DFT results

| compound | case | method | result |
|---|---|---|---|
| the product complex of the gas-phase ligand exchange Ir(hfac)(CO)2 + Al(CH3)3 → Ir(CH3)(CO)2 + Al(hfac)(CH3)2 | singlet; hfac: hexafluoroacetylacetonate | ωB97X-D3(BJ) | Ir–O separation for the bond that undergoes scission in the reaction 3.36 Å; bond order (Mayer) of the Ir–O bond broken on going from reactants to products 0.00; Al–C separation for the bond that undergoes scission in the reaction 3.03 Å; bond order (Mayer) of the Al–C bond broken on going from reactants to products 0.12; d(Ir–C) for the bond formed by the reaction 2.11 Å; Mayer bond index of the Ir-C bond that the reaction creates 0.83 |
| the transition state of the gas-phase ligand exchange Ir(hfac)(CO)2 + AlCl3 → IrCl(CO)2 + Al(hfac)Cl2 | singlet path, step 2 of 2; hfac: hexafluoroacetylacetonate | ωB97X-D3(BJ) | Ir–O separation for the bond that undergoes scission in the reaction 2.36 Å; bond order (Mayer) of the Ir–O bond broken on going from reactants to products 0.09; Al–Cl separation for the bond that undergoes scission in the reaction 2.37 Å; bond order (Mayer) of the Al–Cl bond broken on going from reactants to products 0.62; d(Ir–Cl) for the bond formed by the reaction 2.37 Å; Mayer bond index of the Ir-Cl bond that the reaction creates 0.53 |
| ligand-exchange reaction Ir(acac)(CO)₂ + GeH₄ → IrH(CO)₂ + GeH₃OC(CH₃)(CHC(CH₃)(O)) in the gas phase | acac: acetylacetonate | ωB97X-D3(BJ) | Ir–O bond distance (reacting bond, first reactant) 2.04 Å; Mayer bond order in reactant 1 of the Ir–O bond involved in the reaction 0.94; q_Hirshfeld(Ir) in the first reactant 0.09 e; reacting Ge-H bond distance in reactant 2 1.53 Å; Mayer bond index for the Ge-H bond that reacts in the second reactant 0.96; Ge Hirshfeld charge (reactant 2) 0.24 e |